First-principles data

We ran DFT (r2SCAN) on a Ga atom (bonded to 4 O at 1.82 to 1.85 Å) in amorphous In-Ga-Zn-O (In:Ga:Zn = 3:2:1) (quenched sample no. 5, free of defects) (remark: such values missed their lab check; a learned potential made the glass) and found that its ⁷¹Ga quadrupolar coupling constant C_Q is -7.5 MHz and its asymmetry η_Q of the quadrupole coupling tensor is 0.55.
When gaseous AlF(OH)2 (name: fluorodihydroxoaluminium) is calculated with binary-encounter-Bethe (BEB) theory on G0W0 levels//ωB97X-D3(BJ) (remark: not checked against measurements), the total electron impact ionisation cross-section at 15 eV is 0.389 Å², the total electron impact ionisation cross-section at 20 eV is 1.77 Å², the total electron impact ionisation cross-section at 30 eV is 4.10 Å², the total electron impact ionisation cross-section at 50 eV is 6.41 Å², the total electron impact ionisation cross-section at 70 eV is 7.22 Å² and the total electron impact ionisation cross-section at 100 eV is 7.43 Å².
When an Y-on-In substitution in InP (most stable configuration of each charge state) is calculated with DFT (r2SCAN), the defect relaxation volume for q = 0 is 11.2 Å^3, the rate of change of formation energy with (001) in-plane biaxial tensile strain at charge 0 is -43 meV/% and the ∂E_form/∂ε for [110] uniaxial loading with free lateral relaxation, tensile strain positive, charge 0 is -21 meV/%.
When the reaction Ga(C2H5)3(g) → Ga(C2H5)2* + C2H5* (dissociative adsorption) at the two atoms of one dimer (bare As and bare As) on adsorbate-free c(4×4)β AlAs(001) (for the centre dimer of a block in a cell of 1.28 nm²) is calculated with HSE06-D3(BJ)//r²SCAN+rVV10 (remark: r2SCAN+rVV10 missed its lab check on barriers; other bonds change too), the energy barrier of the reverse step is 0.70 eV.
We ran transition-state theory on RPBE//r²SCAN+rVV10 on the ligand transfer F* + AlCl(CH3)2 → Cl* + AlF(CH3)2, which hands Cl to a top Zr atom (originally bonded to 5 F and 3 O; already with 2 Cl in place of as many F) on fluorinated m-ZrO2(-111), F areal density 18.0 × 10¹⁴ cm⁻² (simulation cell with a 1.33 nm² cross-section parallel to the surface) (remark: r2SCAN+rVV10 missed its lab check on barriers; the starting surface has a lower form; the surface is metastable, as it has a lower form) and found that its log10 of the reaction rate per free site (s⁻¹) from the gas at 1 Torr and 150 °C is -12.9, its log10 of the reaction rate per free site (s⁻¹) from the gas at 1 Torr and 250 °C is -10.6 and its log10 of the reaction rate per free site (s⁻¹) from the gas at 1 Torr and 350 °C is -9.0.
When gaseous NbF5(NCMe) (name: (acetonitrile)pentafluoroniobium) is calculated with ωB97M-V//ωB97X-D3(BJ), the F 2p contribution to the orbital from which the electron is removed in vertical ionisation is 66 %, the N 2p contribution to the orbital from which the electron is removed in vertical ionisation is 17 %, the C 2p contribution to the orbital from which the electron is removed in vertical ionisation is 13 % and the root-mean-square orbital radius r_rms of the electron removed by vertical ionization is 2.2 Å.
When a pseudomorphic monolayer of Ru on Pt(111) is calculated with DFT (PBEsol) (remark: the added element's arrangement is assumed), the work function Φ is 5.38 eV.
When gaseous RuO(CH3)Cp(CO) is calculated with r²SCAN-D4//ωB97X-D3(BJ) (remark: the singlet is spin-contaminated, so the true gap may be twice this), the relative energy of the singlet (triplet taken as zero) is 8.8 kJ mol⁻¹.